Simulation summary

crystal	system	method	remark	result
oxidative addition reaction Pt(CH3)2(CO)2 + SiH4 → PtH(SiH3)(CH3)2(CO)2 in the gas phase	-	ωB97M-V//ωB97X-D3(BJ)	this method missed its lab check on transition metals' reaction enthalpies	molar reaction enthalpy Δ_rH at T = 298 K 24.5 kJ/mol; molar Gibbs energy change on reaction at 100 °C and a pressure of 1 bar 78.9 kJ/mol; molar Gibbs energy change on reaction at 200 °C and a pressure of 1 bar 93.7 kJ/mol; molar Gibbs energy change on reaction at 300 °C and a pressure of 1 bar 108.2 kJ/mol; molar Gibbs energy change on reaction at 400 °C and a pressure of 1 bar 122.6 kJ/mol
oxidative addition reaction RhCl(CO) + CH4 → RhH(CH3)Cl(CO) in the gas phase	-	CCSD(T)//ωB97X-D3(BJ)	the same calculation in ωB97M-V missed its lab check on transition metals' reaction enthalpies	molar reaction enthalpy Δ_rH at T = 298 K -73.3 kJ/mol
the gas-phase reaction CF3CHO → CF3 + HCO	-	r2SCAN-D4//PBE0-D3(BJ)	not checked against measurements	enthalpy change for the reaction at 298 K 317.7 kJ/mol
the gas-phase reaction Al(EtCp)(CH3)2 → Al(cyclo[C(CH2CH2)CHCHCHCH])(CH3) + CH4	-	CCSD(T)//PBE0-D3(BJ)	not checked against measurements	enthalpy change for the reaction at 298 K 59.2 kJ/mol
insertion reaction AlF3 + SiCl2 → Al(SiCl2F)F2 in the gas phase	-	r2SCAN-D4//ωB97X-D3(BJ)	-	molar reaction enthalpy Δ_rH at T = 298 K -121.0 kJ/mol
gas-phase reaction Hf(nBu)Cl3 → HfHCl3 + C4H8	C4H8: 1-butene	ωB97M(2)//PBE0-D3(BJ)	not checked against measurements	ΔH(298 K) of reaction 134.6 kJ/mol
gas-phase protolysis Ni(tmeda)Cl2 + HI → Ni(tmeda)ClI + HCl	tmeda: tetramethylethylenediamine	PBE0-D3(BJ)//ωB97X-D3(BJ)	the same calculation in ωB97M-V missed its lab check on transition metals' reaction enthalpies	molar reaction enthalpy Δ_rH at T = 298 K -19.7 kJ/mol
the gas-phase reaction GaCl2(NEt2) → GaCl2(NHEt) + C2H4	-	r2SCAN-D4//PBE0-D3(BJ)	not checked against measurements	ΔH(298 K) of reaction 80.4 kJ/mol